Relaxed structures from a DFT study of these cases:
- interstitial B in TaSi2 (P6222)
- a neutral Si vacancy in TaSi2 (P6222)
- B trapped at a vacancy of Si in TaSi2 (P6222)
- a neutral Ta vacancy in TaSi2 (P6222)
- B trapped at a vacancy of Ta in TaSi2 (P6222)
- B migration by the interstitial mechanism in TaSi2 (P6222)

They can include metastable forms, forms that only their symmetry keeps from distorting, and reference structures, such as a clean host or a free molecule. Many lattices were held, and may come from another functional. Learned potentials proposed many of the starting structures, and made any amorphous part.

A supercell (1 B, 108 Si and 54 Ta atoms), relaxed in r2SCAN:
163
Lattice="0 0 13.1182 14.3445 0 0 -7.1723 12.4227 0" pbc="T T T"
Si 1.409 0.653 0.913
Si 5.763 11.769 0.912
Si 5.926 0.657 1.092
Si 10.669 0.666 1.098
Ta 13.145 2.036 1.09
Ta 3.599 2.077 1.089
Ta 8.362 2.07 1.093
Si 1.257 3.49 1.09
Si 6.037 3.487 1.093
Si 10.818 3.486 1.089
Si -1.258 4.783 1.091
Si 3.529 4.798 1.093
Si 8.303 4.799 1.094
Ta -3.586 6.211 1.097
Ta 1.2 6.215 1.091
Ta 5.972 6.208 1.091
Si -1.131 7.623 1.094
Si 3.644 7.624 1.093
Si 8.431 7.64 1.091
Si -3.646 8.936 1.089
Si 1.136 8.935 1.093
Si 5.915 8.932 1.09
Ta 3.573 10.345 1.09
Ta -5.973 10.386 1.09
Ta -1.19 10.352 1.093
Si -3.496 11.756 1.098
Si 1.247 11.764 1.092
B 0 0 2.187
Ta 7.172 0 3.277
Ta 11.982 0.02 3.284
Si 4.771 1.302 3.282
Si 9.562 1.31 3.284
Si 2.394 2.833 3.283
Si 7.168 2.832 3.28
Si 11.93 2.85 3.276
Ta 4.782 4.146 3.282
Ta 9.56 4.145 3.28
Ta 0 4.155 3.284
Si -2.393 5.46 3.282
Si 2.391 5.455 3.28
Si 7.171 5.451 3.281
Si 0.002 6.971 3.281
Si 4.782 6.967 3.28
Si 9.565 6.962 3.282
Ta -2.388 8.277 3.28
Ta 2.39 8.276 3.282
Ta 7.173 8.267 3.284
Si -4.757 9.572 3.276
Si 0.004 9.59 3.28
Si 4.779 9.589 3.283
Si -2.389 11.112 3.284
Si 2.401 11.12 3.282
Ta -4.809 12.402 3.284
Si -0.139 1.547 3.461
Si 7.311 10.875 3.461
Si 3.651 0.647 5.46
Si 13.187 0.639 5.506
Si 8.426 0.656 5.465
Ta 1.22 2.068 5.497
Ta 5.973 2.069 5.464
Ta 10.754 2.071 5.467
Si -1.272 3.508 5.482
Si 3.532 3.488 5.467
Si 8.302 3.486 5.466
Si 1.262 4.793 5.47
Si 6.038 4.797 5.466
Si 10.813 4.798 5.469
Ta -1.198 6.212 5.469
Ta 3.586 6.211 5.464
Ta 8.37 6.21 5.469
Si -3.641 7.624 5.469
Si 1.134 7.625 5.466
Si 5.91 7.629 5.47
Si -1.13 8.936 5.466
Si 3.64 8.934 5.467
Si 8.445 8.914 5.483
Ta -3.582 10.351 5.467
Ta 1.199 10.353 5.465
Ta 5.952 10.354 5.497
Si -6.014 11.783 5.506
Si -1.253 11.766 5.465
Si 3.522 11.775 5.46
Si 5.916 0.652 7.649
Ta 3.585 2.068 7.647
Ta 8.368 2.071 7.65
Ta -1.196 10.351 7.65
Ta 3.588 10.354 7.647
Si 1.256 11.77 7.649
Si 1.134 0.657 7.671
Si 10.693 0.656 7.654
Ta -1.196 2.075 7.651
Si 1.256 3.497 7.662
Si 6.04 3.486 7.651
Si 10.817 3.487 7.654
Si -1.256 4.802 7.661
Si 3.527 4.797 7.653
Si 8.306 4.794 7.655
Ta -3.586 6.211 7.654
Ta 1.195 6.213 7.653
Ta 5.977 6.209 7.653
Si -1.134 7.628 7.655
Si 3.645 7.625 7.653
Si 8.428 7.62 7.661
Si -3.645 8.934 7.654
Si 1.133 8.936 7.651
Si 5.916 8.925 7.662
Ta 8.368 10.347 7.65
Si -3.52 11.766 7.654
Si 6.038 11.765 7.671
Ta 2.395 0.002 9.841
Ta 7.172 0 9.837
Si 0.002 1.311 9.821
Si 4.787 1.313 9.831
Si 9.56 1.31 9.837
Si 2.401 2.836 9.83
Si 7.174 2.832 9.837
Si 11.95 2.834 9.838
Ta -0.001 4.138 9.845
Ta 4.783 4.141 9.839
Ta 9.563 4.139 9.842
Si -2.393 5.449 9.842
Si 7.173 5.449 9.841
Si 2.391 5.453 9.839
Si -0.001 6.973 9.841
Si 4.781 6.969 9.839
Si 9.565 6.973 9.843
Ta -2.391 8.283 9.842
Ta 2.389 8.281 9.839
Ta 7.174 8.284 9.845
Si -4.778 9.588 9.837
Si -0.001 9.59 9.837
Si 4.771 9.586 9.83
Si -2.388 11.112 9.837
Si 2.385 11.109 9.831
Si 7.17 11.111 9.821
Ta 4.777 12.42 9.841
Si 3.674 0.652 12.009
Si 8.423 0.659 12.023
Si 13.212 0.683 11.986
Ta 1.182 2.09 11.995
Ta 5.979 2.068 12.022
Ta 10.756 2.074 12.025
Si -1.264 3.485 12.032
Si 3.521 3.489 12.022
Si 8.304 3.489 12.026
Si 1.255 4.803 12.025
Si 6.036 4.794 12.025
Si 10.816 4.797 12.027
Ta -1.194 6.207 12.027
Ta 3.586 6.211 12.028
Ta 8.367 6.215 12.027
Si -3.644 7.625 12.027
Si 1.136 7.628 12.025
Si 5.917 7.62 12.025
Si -1.132 8.933 12.026
Si 3.652 8.933 12.022
Si 8.437 8.937 12.032
Ta -3.583 10.348 12.024
Ta 5.991 10.332 11.995
Ta 1.193 10.354 12.022
Si -6.04 11.739 11.986
Si -1.251 11.764 12.023
Si 3.498 11.77 12.009

A supercell (1 B, 107 Si and 54 Ta atoms), relaxed in r2SCAN:
162
Lattice="0 0 13.1182 14.3445 0 0 -7.1723 12.4227 0" pbc="T T T"
B 1.124 0.648 1.089
Si 5.904 0.655 1.089
Si 10.708 0.653 1.088
Ta 3.55 2.049 1.092
Ta -1.171 2.072 1.079
Ta 8.368 2.069 1.092
Si 1.25 3.457 1.111
Si 6.037 3.484 1.092
Si 10.83 3.483 1.092
Si -1.254 4.795 1.092
Si 3.519 4.785 1.096
Si 8.305 4.795 1.092
Ta -3.585 6.211 1.092
Ta 1.197 6.209 1.094
Ta 5.976 6.211 1.092
Si -1.132 7.628 1.093
Si 3.651 7.629 1.093
Si 8.432 7.636 1.093
Si -3.646 8.939 1.093
Si 1.135 8.937 1.093
Si 5.919 8.947 1.097
Ta -5.962 10.372 1.106
Ta -1.196 10.353 1.091
Ta 3.592 10.355 1.092
Si -3.552 11.775 1.074
Si 1.26 11.769 1.091
Si 6.136 11.824 1.093
Ta 2.367 0.01 3.218
Si 0.057 1.279 3.185
Ta 7.17 0.002 3.276
Si 4.776 1.309 3.273
Si 9.568 1.307 3.275
Si 2.388 2.832 3.278
Si 7.171 2.83 3.278
Si 11.965 2.82 3.271
Ta 0.001 4.142 3.28
Ta 4.782 4.14 3.281
Ta 9.566 4.137 3.278
Si -2.39 5.446 3.279
Si 2.392 5.449 3.28
Si 7.173 5.449 3.28
Si 0 6.973 3.28
Si 4.782 6.973 3.281
Si 9.563 6.972 3.279
Ta -2.39 8.28 3.279
Ta 2.392 8.284 3.28
Ta 7.174 8.281 3.281
Si -4.78 9.591 3.281
Si -0.002 9.593 3.279
Si 4.786 9.597 3.277
Si -2.403 11.119 3.27
Si 2.393 11.115 3.279
Si 7.171 11.113 3.28
Ta 4.787 12.421 3.27
Si 3.629 0.653 5.447
Si 13.223 0.664 5.443
Si 8.429 0.655 5.463
Ta 1.19 2.068 5.454
Ta 5.971 2.069 5.462
Ta 10.761 2.069 5.462
Si -1.252 3.477 5.461
Si 3.523 3.482 5.465
Si 8.307 3.485 5.464
Si 1.254 4.795 5.467
Si 6.036 4.796 5.466
Si 10.819 4.794 5.464
Ta -1.196 6.211 5.466
Ta 3.586 6.211 5.468
Ta 8.368 6.21 5.467
Si -3.645 7.625 5.465
Si 1.136 7.626 5.466
Si 5.918 7.627 5.468
Si -1.137 8.939 5.464
Si 3.648 8.938 5.466
Si 8.428 8.939 5.466
Ta -3.586 10.352 5.464
Ta 1.197 10.352 5.465
Ta 5.981 10.353 5.467
Si -6.027 11.771 5.452
Si -1.26 11.767 5.46
Si 3.533 11.768 5.463
Si 5.912 0.654 7.649
Si 10.7 0.655 7.648
Ta 8.366 2.069 7.65
Si 1.258 11.768 7.65
Si 1.135 0.655 7.652
Ta -1.193 2.068 7.652
Ta 3.583 2.068 7.651
Si 1.258 3.481 7.651
Si 6.035 3.484 7.652
Si 10.821 3.484 7.65
Si -1.257 4.792 7.651
Si 3.523 4.792 7.655
Si 8.304 4.794 7.652
Ta -3.586 6.211 7.651
Ta 1.196 6.21 7.653
Ta 5.976 6.21 7.653
Si -1.133 7.627 7.652
Si 3.649 7.628 7.654
Si 8.428 7.628 7.653
Si -3.651 8.938 7.653
Si 1.135 8.937 7.652
Si 5.917 8.939 7.656
Ta -5.977 10.355 7.651
Ta -1.196 10.353 7.65
Ta 3.589 10.353 7.651
Si -3.528 11.77 7.653
Si 6.046 11.772 7.652
Ta 7.172 -0.001 9.837
Ta 11.957 0.003 9.838
Si 4.777 1.307 9.84
Si 9.565 1.308 9.837
Si 7.171 2.831 9.838
Si 11.956 2.831 9.838
Ta 0 4.14 9.84
Ta 4.778 4.136 9.842
Ta 9.563 4.141 9.838
Si 2.389 5.445 9.844
Si 7.172 5.449 9.84
Si -2.39 5.45 9.839
Si 0.001 6.97 9.84
Si 4.782 6.974 9.842
Si 9.562 6.975 9.84
Ta -2.391 8.281 9.839
Ta 2.392 8.282 9.84
Ta 7.173 8.284 9.843
Si -4.786 9.597 9.844
Si 0.001 9.591 9.838
Si 4.786 9.596 9.842
Si -2.392 11.112 9.838
Si 2.393 11.115 9.839
Si 0.008 1.315 9.852
Si 2.382 2.818 9.857
Si 7.187 11.121 9.862
Ta -4.786 12.419 9.851
Si 3.645 0.652 12.027
Si 8.428 0.656 12.023
Si 13.209 0.655 12.024
Ta 5.977 2.07 12.024
Ta 10.759 2.071 12.023
Si -1.253 3.486 12.023
Si 3.525 3.479 12.032
Si 8.308 3.485 12.024
Si 1.254 4.783 12.034
Si 6.035 4.795 12.026
Si 10.818 4.796 12.025
Ta -1.196 6.212 12.025
Ta 3.587 6.207 12.028
Ta 8.366 6.215 12.027
Si -3.648 7.628 12.025
Si 1.137 7.622 12.025
Si 5.919 7.631 12.029
Si -1.135 8.937 12.024
Si 3.648 8.938 12.025
Si 8.424 8.953 12.033
Ta -3.584 10.352 12.024
Ta 1.198 10.351 12.024
Ta 5.979 10.357 12.034
Si -1.255 11.768 12.025
Si 3.535 11.767 12.027
Ta 1.193 2.044 12.087
Si -6.034 11.831 12.12

A supercell (1 B, 108 Si and 53 Ta atoms), relaxed in r2SCAN:
162
Lattice="0 0 13.1182 14.3445 0 0 -7.1723 12.4227 0" pbc="T T T"
Ta -5.95 10.339 1.042
Si 1.344 0.616 1.119
Si 5.921 0.661 1.083
Si 10.7 0.65 1.093
Ta -1.197 2.072 1.075
Ta 3.601 2.091 1.052
Ta 8.375 2.069 1.093
Si 1.278 3.503 1.077
Si 6.036 3.483 1.092
Si 10.828 3.483 1.097
Si -1.258 4.792 1.088
Si 3.53 4.805 1.093
Si 8.309 4.796 1.093
Ta 1.195 6.217 1.091
Ta 5.975 6.213 1.09
Ta 10.758 6.205 1.099
Si -1.139 7.624 1.091
Si 3.641 7.627 1.091
Si 8.436 7.626 1.098
Si -3.645 8.937 1.096
Si 1.117 8.941 1.097
Si 5.911 8.926 1.082
Ta -1.217 10.358 1.103
Ta 3.583 10.356 1.093
Si 1.249 11.767 1.088
Si 6.021 11.778 1.062
Si -3.646 11.784 1.176
Si 0.265 1.502 3.076
Si 7.106 10.935 3.11
Si 4.723 1.256 3.246
Si 9.569 1.295 3.277
Si 2.428 2.83 3.285
Si 7.155 2.819 3.272
Si 11.968 2.816 3.283
Ta 9.561 4.141 3.279
Ta -0.003 4.157 3.269
Ta 4.783 4.151 3.284
Si -2.388 5.448 3.281
Si 2.389 5.442 3.275
Si 7.169 5.453 3.278
Si -0.005 6.969 3.278
Si 4.782 6.965 3.277
Si 9.563 6.992 3.281
Ta -2.388 8.264 3.276
Ta 2.386 8.281 3.28
Ta 7.172 8.266 3.284
Si -4.766 9.629 3.275
Si -0.022 9.601 3.285
Si 4.775 9.585 3.277
Si 2.387 11.118 3.277
Si -2.452 11.169 3.298
Ta -0.016 12.421 3.281
Ta 4.809 12.401 3.274
B 14.31 0.042 4.397
Si 3.555 0.658 5.378
Si 8.406 0.656 5.472
Ta 1.199 2.038 5.483
Ta 5.957 2.065 5.452
Ta 10.735 2.074 5.472
Si -1.252 3.475 5.468
Si 3.521 3.478 5.469
Si 8.293 3.481 5.463
Si 1.258 4.782 5.461
Si 6.031 4.8 5.466
Si 10.813 4.795 5.467
Ta -1.199 6.209 5.468
Ta 3.586 6.21 5.459
Ta 8.366 6.206 5.466
Si -3.648 7.619 5.463
Si 1.136 7.622 5.466
Si 5.918 7.64 5.47
Si -1.137 8.936 5.467
Si 3.649 8.939 5.466
Si 8.438 8.944 5.462
Ta -3.567 10.33 5.493
Ta 1.192 10.35 5.467
Ta 5.971 10.378 5.47
Si -5.692 11.771 5.525
Si -1.248 11.757 5.473
Si 3.5 11.753 5.47
Si 12.916 0.657 5.662
Si 5.905 0.658 7.65
Ta 3.592 2.07 7.648
Si 1.264 3.479 7.647
Si 6.033 3.48 7.646
Si 3.525 4.796 7.647
Ta 1.189 6.205 7.649
Ta 10.758 6.209 7.649
Si 3.644 7.624 7.649
Si 8.426 7.625 7.648
Si 5.907 8.94 7.647
Si 10.663 0.65 7.675
Si 1.13 0.651 7.667
Ta -1.19 2.091 7.696
Ta 8.357 2.067 7.654
Si 10.823 3.488 7.657
Si -1.259 4.799 7.652
Si 8.305 4.793 7.652
Ta 5.976 6.212 7.65
Si -1.14 7.625 7.652
Si -3.651 8.931 7.661
Si 1.127 8.93 7.651
Ta 3.582 10.346 7.655
Ta 8.357 10.346 7.663
Ta -1.193 10.351 7.66
Si 6.051 11.737 7.692
Si -3.501 11.784 7.651
Si 1.248 11.762 7.656
Ta 7.17 -0.001 9.84
Ta 11.952 0.002 9.841
Si 4.774 1.308 9.843
Si 9.556 1.317 9.848
Si 2.392 2.825 9.839
Si 7.17 2.834 9.838
Ta 0 4.136 9.83
Ta 4.781 4.14 9.835
Ta 9.559 4.141 9.84
Si 2.392 5.446 9.834
Si 7.17 5.45 9.836
Si -2.392 5.451 9.839
Si -0.003 6.973 9.837
Si 4.779 6.973 9.834
Si 9.562 6.973 9.838
Ta -2.391 8.28 9.84
Ta 2.389 8.281 9.837
Ta 7.17 8.284 9.834
Si -4.774 9.593 9.842
Si 0 9.587 9.842
Si 4.777 9.587 9.841
Si -2.398 11.111 9.838
Si 2.385 11.111 9.841
Ta -4.781 12.418 9.835
Si 0.01 1.304 9.85
Si 11.942 2.838 9.852
Si 7.186 11.109 9.86
Si 3.658 0.637 12.026
Si 8.426 0.653 12.026
Si 13.227 0.659 12.017
Ta 1.196 2.07 12.032
Ta 5.975 2.074 12.019
Ta 10.765 2.067 12.032
Si -1.249 3.489 12.019
Si 3.524 3.491 12.014
Si 8.303 3.485 12.026
Si 1.252 4.803 12.018
Si 6.035 4.796 12.022
Si 10.818 4.796 12.026
Ta -1.195 6.211 12.024
Ta 3.586 6.216 12.02
Ta 8.365 6.209 12.024
Si -3.644 7.622 12.029
Si 1.133 7.629 12.022
Si 5.919 7.623 12.018
Si -1.143 8.944 12.03
Si 3.643 8.937 12.024
Si 8.433 8.927 12.013
Ta -3.58 10.352 12.028
Ta 1.188 10.353 12.027
Ta 5.974 10.351 12.024
Si -6.04 11.777 12.018
Si -1.268 11.765 12.028
Si 3.521 11.764 12.022
